Calculated properties

Task: estimate the r2SCAN+rVV10 result for PdIBr [P21/c, #14].
Answer: Bader volume averaged over Pd sites 18.4 Å3, Bader volume averaged over I sites 36.1 Å3 and Bader volume averaged over Br sites 31.7 Å3

Q: What does r2SCAN give for FeNiAl5 [Amm2, #38]?
A: The Bader volume averaged over Fe sites is 30.3 Å3, the Bader volume averaged over Ni sites is 24.2 Å3 and the Bader volume averaged over Al sites is 8.3 Å3.

Q: What does r2SCAN give for NbNi2Pt8 [C2/m, #12]?
A: The Bader volume averaged over Nb sites is 11.2 Å3, the Bader volume averaged over Ni sites is 10.3 Å3 and the Bader volume averaged over Pt sites is 16.3 Å3.

Q: What does r2SCAN+rVV10 give for Ca5Ag2N2 [C2/m, #12]?
A: The Bader volume averaged over Ca sites is 17.4 Å3, the Bader volume averaged over Ag sites is 43.1 Å3 and the Bader volume averaged over N sites is 25.2 Å3.